First-principles data

Task: estimate the r2SCAN+SOC result for SrP (C2/m).
Answer: density of states within about 0.4 eV of the Fermi energy 0.587 states/eV per atom

Q: What does HISS give for GeSi3 (Cm)?
A: The computed E$_{gap}$ is 1.33 eV.

Task: estimate the hybrid DFT (HSE06) result for LaFe$_2$Ge$_2$ (I4/mmm) (remark: without LO-TO splitting).
Answer: highest phonon wavenumber at q = 0 (without LO–TO splitting) 337 cm-1

Q: What does PET-OMAD-S (machine-learned potential) give for YAgGe (P6$_3$mc)?
A: The ΔE$_f$ is -0.69 eV atom⁻¹.

Task: estimate the DFT (r2SCAN) result for Nb$_2$C (P$\bar{3}$m1) (-3.6% strain applied along the [0001] axis).
Answer: density of states within about 0.2 eV of the Fermi energy 0.424 states/eV per atom, average electron speed at the Fermi level 3.371 10⁵ m/s, energy relative to the unstrained structure 24.43 meV per atom and applied uniaxial stress (σ > 0 for tension) -15.08 GPa

Task: estimate the DFT (PBEsol) result for InMoO$_4$F (C2/m) (-1.5% strain applied along the [001] axis).
Answer: minimum optical phonon frequency ω$_{min}$ at the Γ point (imaginary modes negative) 22.72 cm-1, mean electronic dielectric constant ε$_∞$ 3.050 and direction-averaged n(0) 1.746

Task: estimate the RPA@r2SCAN result for VNbC$_2$ (Pmm2).
Answer: ΔE$_f$ -0.10 eV atom⁻¹

Q: What does SevenNet-0 (machine-learned potential) give for CsKO$_2$Cl (Cm)?
A: The minimum optical phonon frequency ω$_{min}$ at the Γ point (imaginary modes negative) is 62.15 cm-1.